First-principles data

Task: estimate the DFT (r2SCAN) result for an O atom (bonded to 3 In; 3.19 Å from the defect) at interstitial H (charge -1; as a hydroxyl; nearest metals Zn at 2.6 Å, Ga at 2.7 Å, In at 2.7 Å, Zn at 2.8 Å and Ga at 2.8 Å) in InGaZnO$_4$ in the amorphous phase (remark: not checked against measurements; a learned potential made the glass; metals trap two of the electrons, and in HSE06 such forms are almost never as stable as charge +1; without the cell's charged background, about 0.2 eV higher per unit of positive charge; with the core hole its sign may differ).
Answer: initial-state O 1s core-level binding energy shift relative to the O average in the defect-free film 0.03 eV and initial-state chemical shift of the O 1s XPS binding energy from the same atom's defect-free value -0.11 eV